Calculated properties

An isolated sheet of MnPTe$_3$ was studied in LDA, where its E$_{vac}$ − E$_F$ equals 4.5 eV.

Within r²SCAN, an isolated sheet of TaSn$_3$Se$_8$ (biaxial strain ε$_∥$ = +1%) is found to have an E$_{vac}$ − E$_F$ of 5.7 eV.

Within revPBE, an isolated sheet of C is found to have an E$_{vac}$ − E$_F$ of 4.2 eV.

Within PBEsol, an isolated sheet of AsGaSe$_2$Te (biaxial strain ε$_∥$ = +1.5%) (remark: doubtful) is found to have an E$_{vac}$ − E$_F$ of 5.4 eV.

A sheet of SnSSe (on the lattice of MoSSe) was studied in PBE (remark: doubtful), where its E$_{vac}$ − E$_F$ equals 5.5 eV.

An isolated sheet of Ti$_2$S$_2$Se was studied in HSE06 (remark: doubtful: this k-mesh is coarse for a metal), where its E$_{vac}$ − E$_F$ equals 4.4 eV.

Within PBE, an isolated sheet of TiSe$_2$ is found to have an E$_{vac}$ − E$_F$ of 5.4 eV.

An isolated sheet of IrO$_2$ was studied in PBEsol, where its E$_{vac}$ − E$_F$ equals 6.3 eV.

Within PBEsol, a sheet of Ta2PdSe6 (-1.6% uniaxial strain in its plane, at right angles to a shortest lattice vector) is found to have an E$_{vac}$ − E$_F$ of 5.1 eV.

An isolated sheet of GeAs$_2$STe$_3$ (constrained to the GeSb$_2$STe$_3$ lattice) was studied in LDA (remark: doubtful), where its E$_{vac}$ − E$_F$ equals 5.0 eV.

Within PBE, an isolated sheet of NbMoS$_4$ is found to have an E$_{vac}$ − E$_F$ of 6.1 eV.

Within PBE, an isolated sheet of TaAsBr (remark: doubtful) is found to have an E$_{vac}$ − E$_F$ of 3.9 eV.